At the r2SCAN+rVV10 level, a MoSi2(001)/TaP(001) junction (remark: the work of separation and contact potential missed their lab checks) shows a work of separation per unit area of 3.77 J m-2 and a contact potential V_c of 0.22 eV. According to DFT-r2SCAN, Na3Ce2MnS6 in C2/m has a Fermi-level DOS projected onto Ce 5d orbitals (per eV per Ce atom) of 0.006, a Fermi-level DOS projected onto Ce 4f orbitals (per eV per Ce atom) of 5.11, a Fermi-level DOS projected onto Mn 3d orbitals (per eV per Mn atom) of 0.006 and a Fermi-level DOS projected onto S 3p orbitals (per eV per S atom) of 0.005. At the DD-RSH-CAM level, interstitial Zr in monoclinic Zr(PO4)F in #15 (remark: further charges may be stable) shows a (+/0) level relative to the valence band maximum of 6.94 eV and a (+/0) level's depth below the conduction band minimum of 1.74 eV. According to DFT-HSE06, Br on Se's site in GeAsSe in C2/m has a (+/0) level relative to the valence band maximum of 0.78 eV, a (+/0) level's depth below the conduction band minimum of 0.30 eV, a (0/-) level relative to the valence band maximum of 0.79 eV and a (0/-) level's depth below the conduction band minimum of 0.29 eV. According to r2SCAN+U, Y3Al3Cr2O12 in Ia-3d (at 600 K) has an ω at 50% κ_ph accumulation (100 nm grains) of 73 1/cm and an ω at 90% κ_ph accumulation (100 nm grains) of 270 1/cm. At the DFT-r2SCAN level, PtAu3 in C2/m shows a V_zz(Pt) of -3.97 ×10²¹ V/m² and an electric field gradient asymmetry η at the platinum nucleus of 0.03. According to r2SCAN+SOC, V2OF4 in C2/c has a m_orb(V) for M ∥ [−0.07 1 0.06] of -0.025 μB and a m_orb(V) for M ∥ [−0.05 −0.16 1] of -0.024 μB. According to r2SCAN with HSE06 band edges, interstitial O in Ca2Ta2O7 in C2/m has a zero-phonon transition energy for hole capture by the q = -1 defect of 3.17 eV, a Franck-Condon shift d_FC for capture of a hole by a center of charge -1 of 2.21 eV, a mean phonon energy E_ph for capture of a hole by the -1 charge state of 32 meV, a lower bound to the Huang-Rhys S factor for hole capture at a centre in charge state -1 of 69.6, a ΔE_b (classical, nonradiative hole capture, q = -1) of 0.10 eV and a PL peak position for radiative hole capture by the -1 charge state of 0.96 eV. At the r2SCAN with HSE06 band edges level, W on In's site in bixbyite In2O3 in Ia-3 (site 24d at 0.28 0 0.25) (remark: further charges may be stable; Its formation energy is below zero at every Fermi level, so either the crystal takes up this defect in bulk, or a competing phase that would limit it isn't listed) shows a (3+/2+) level's depth below the conduction band minimum of 0.45 eV. At the DFT-r2SCAN level, monoclinic Zr5TiNi6 in #12 shows a resistivity–mean free path product along the worst axis of 25.2 ×10⁻¹⁶ Ω m². According to DFT-r2SCAN, tetragonal Ti2FeNiIr2Al2 in #115 has a 66 component of the elastic stiffness tensor in Voigt notation of 32.0 GPa. At the r2SCAN+U shifted to the HSE06 gap level, tetragonal BaCoF4 in #140 shows an ordinary refractive index at 589 nm of 1.52 and a n_c(589 nm) of 1.54.